Simulation summary

At the GAM level, Sc2AlN3 [I4/mmm, No. 139] (uniaxial strain ∥ [001]: +1.5%) shows a strain energy Es of 1.661 meV atom⁻¹ and an axial stress under uniaxial loading (tensile positive) of 3.480 GPa.
At the PBEsol level, silver aluminate [P63/mmc, No. 194] (-0.75% equibiaxial strain in (11-20)) shows a strain energy Es of 1.688 meV atom⁻¹ and an average in-plane normal stress (+ tensile, − compressive) of -3.335 GPa.
At the r2SCAN+D4 level, CsAcTeSe [R3m, No. 160] (uniaxial strain ∥ [11-20]: +1%) shows a strain energy Es of 0.505 meV atom⁻¹ and an axial stress under uniaxial loading (tensile positive) of 0.383 GPa.
According to r2SCAN, roquesite (copper indium sulfide) (-1.5% equibiaxial strain in (001)) has a strain energy Es of 2.235 meV atom⁻¹ and an average in-plane normal stress (+ tensile, − compressive) of -1.138 GPa.
At the r2SCAN level, B3 beryllium sulfide (+0.75% equibiaxial strain in (110)) shows a strain energy Es of 1.063 meV atom⁻¹ and an average in-plane normal stress (+ tensile, − compressive) of 1.661 GPa.
According to PET-MAD-S 1.6 (machine-learned potential), LiCuInAlTe4 [I-4, No. 82] (uniaxial strain ∥ [110]: +3%) has a strain energy Es of 3.633 meV atom⁻¹ and an axial stress under uniaxial loading (tensile positive) of 1.313 GPa.
According to rev-vdW-DF2, tellurium disulfide [C2, No. 5] (+3.6% equibiaxial strain in (100)) (remark: doubtful: it relaxed to a cell whose proportions differ from the given one's by over 8%) has a strain energy Es of 9.796 meV atom⁻¹ and an average in-plane normal stress (+ tensile, − compressive) of 1.744 GPa.
At the PET-OMat-S (machine-learned potential) level, ordered MgS0.25Se0.5Te0.25 [P-4m2, No. 115] (uniaxial strain ∥ [110]: +1.6%) shows a strain energy Es of 0.691 meV atom⁻¹ and an axial stress under uniaxial loading (tensile positive) of 0.470 GPa.
According to PBEsol, Al2BP3 [P3m1, No. 156] (-1% equibiaxial strain in (0001)) has a strain energy Es of 2.186 meV atom⁻¹ and an average in-plane normal stress (+ tensile, − compressive) of -2.021 GPa.
At the r2SCAN+SOC level, Hf2Ge [I4/mcm, No. 140] (uniaxial strain ∥ [100]: +4.5%) shows a strain energy Es of 26.00 meV atom⁻¹ and an axial stress under uniaxial loading (tensile positive) of 9.453 GPa.
According to PET-MAD-S 1.6+D3(BJ) (machine-learned potential), cinnabar (mercury sulfide) (-1.6% equibiaxial strain in (11-20)) has a strain energy Es of 2.235 meV atom⁻¹ and an average in-plane normal stress (+ tensile, − compressive) of -0.974 GPa.
According to PET-OMat-S (machine-learned potential), perovskite lanthanum lutetium oxide (uniaxial strain ∥ [100]: +1%) has a strain energy Es of 0.875 meV atom⁻¹ and an axial stress under uniaxial loading (tensile positive) of 1.924 GPa.